{"compound": "half-Heusler TaIrGe(110)", "system": "d_slab = 8.4 Å", "method": "HSE06", "calculated lowest direct band-gap energy E_dir [eV]": 0.177}
{"compound": "MgTl2SiTe4", "space_group": "I-42m", "system": "(100) surface, 8.3 Å film", "method": "r2SCAN+SOC", "calculated lowest direct band-gap energy E_dir [eV]": 1.020}
{"compound": "magnesium cadmium mercury telluride (MgCdHg2Te4)", "space_group": "R3m", "system": "(11-20) facet, d_slab = 4.6 Å", "method": "HSE06", "calculated lowest direct band-gap energy E_dir [eV]": 2.454}
{"compound": "GaAl3As2Sb2", "space_group": "P3m1", "method": "HSE06", "calculated lowest direct band-gap energy E_dir [eV]": 0.409}
{"compound": "mercury zinc sulfide (Hg4ZnS5)", "space_group": "I-4m2", "system": "(100) facet, d_slab = 8.1 Å", "method": "LDA", "calculated lowest direct band-gap energy E_dir [eV]": 0.761}
{"compound": "LiCaAs", "space_group": "Pnma", "method": "r²SCAN", "calculated lowest direct band-gap energy E_dir [eV]": 1.551}
{"compound": "antifluorite Rb2O(110)", "space_group": "Fm-3m", "system": "d_slab = 14.2 Å", "method": "HSE06", "calculated lowest direct band-gap energy E_dir [eV]": 1.770}
{"compound": "lithium lead fluoride (Li2PbF6)", "space_group": "P-31m", "method": "HSE06", "calculated lowest direct band-gap energy E_dir [eV]": 5.341}
{"compound": "InSeF", "space_group": "C2/m", "method": "HSEsol", "calculated lowest direct band-gap energy E_dir [eV]": 2.336}
{"compound": "Ca5Se4Te(001)", "space_group": "I4/m", "system": "d_slab = 6.0 Å", "method": "HSE06", "calculated lowest direct band-gap energy E_dir [eV]": 3.304}
{"compound": "Al2Te3", "space_group": "Cc", "system": "(010) surface, 12.7 Å film", "method": "LAK", "calculated lowest direct band-gap energy E_dir [eV]": 1.749, "experimental value": "bulk Al2Te3 (wurtzite, P63mc): optical gap 2.2 eV (300 K)"}
{"compound": "potassium rhodium telluride (KRhTe2)", "space_group": "P-3m1", "system": "(10-10) facet, d_slab = 17.7 Å", "method": "HSE06", "calculated lowest direct band-gap energy E_dir [eV]": 1.035}
{"compound": "sodium indium oxide (Na5InO4)", "space_group": "Pmmn", "system": "(010) facet, d_slab = 11.4 Å", "method": "LDA", "calculated lowest direct band-gap energy E_dir [eV]": 1.408}
{"compound": "LuH2O2Cl(010)", "space_group": "P21/m", "system": "d_slab = 6.9 Å", "method": "r2SCAN+D3(BJ)+SOC", "calculated lowest direct band-gap energy E_dir [eV]": 5.142}
{"compound": "cadmium mercury selenide (CdHg2Se3)", "space_group": "Cc", "system": "(010) facet, d_slab = 13.0 Å", "method": "GGA-PBEsol", "calculated lowest direct band-gap energy E_dir [eV]": 0.432}
{"compound": "Ga4Se3Te3", "space_group": "Cm", "method": "r2SCAN+rVV10", "calculated lowest direct band-gap energy E_dir [eV]": 1.126}
{"compound": "barium vanadium oxide (BaV2O6)", "space_group": "C2/m", "system": "(010) facet, d_slab = 3.7 Å", "method": "MS0", "calculated lowest direct band-gap energy E_dir [eV]": 3.090}
{"compound": "Rb2PdI6", "space_group": "I4/m", "system": "(101) surface, 19.0 Å film", "method": "r²SCAN", "calculated lowest direct band-gap energy E_dir [eV]": 0.511}
{"compound": "Li2ZnGeO4(010)", "space_group": "Pmn21", "system": "d_slab = 11.0 Å", "method": "GGA-PBEsol", "calculated lowest direct band-gap energy E_dir [eV]": 3.287}
{"compound": "BaGeP2", "space_group": "I-42d", "method": "OFR2", "calculated lowest direct band-gap energy E_dir [eV]": 0.980}
{"compound": "CdZn4S3Se2(100)", "space_group": "I-4m2", "system": "d_slab = 5.9 Å", "method": "HSE06", "calculated lowest direct band-gap energy E_dir [eV]": 2.628}
{"compound": "lanthanum platinum iodide (LaPtI)", "space_group": "P-3m1", "system": "isolated sheet, 2L", "method": "HISS", "calculated lowest direct band-gap energy E_dir [eV]": 1.592}
{"compound": "YGe2NbO6", "space_group": "Amm2", "method": "SOGGA", "calculated lowest direct band-gap energy E_dir [eV]": 3.109}
{"compound": "MgCdHg3S5", "space_group": "R3m", "system": "(11-20) surface, 8.3 Å film", "method": "r²SCAN", "calculated lowest direct band-gap energy E_dir [eV]": 1.574}